First-principles data

We ran r²SCAN on Ga-site Li neighboring Ga-site Ge in GaN (charge -1, Cs symmetry, local vibrational mode: the 3rd highest of 8, in a phonon gap) and found that its mode kinetic energy fraction on the defect Li is 0.46, its fraction of the mode's kinetic energy on an N atom 2.01 Å from the defect's Li (larger fraction of 2 such atoms) is 0.16, its fraction of the mode's kinetic energy on an N atom 2.01 Å from the defect's Li (smaller fraction of 2 such atoms) is 0.11, its fractional contribution to the kinetic energy of the mode from one nitrogen atom located 2.02 Å from the defect lithium is 0.07 and its inclination to the c axis of the motion of the lithium atom in the defect is 29 degrees.
We ran r²SCAN + spin-orbit coupling + Boltzmann transport with a constant mean free path on Heusler Pd$_2$ScAl (r2SCAN structure) (remark: the same calculation in r2SCAN missed its lab check; the lattice has imaginary phonons at 295 K in one or more functionals) and found that its ordinary Hall coefficient R$_0$ in the weak-field limit at 295 K (negative for electron-like carriers) is 1.19 ×10⁻¹⁰ m³/C.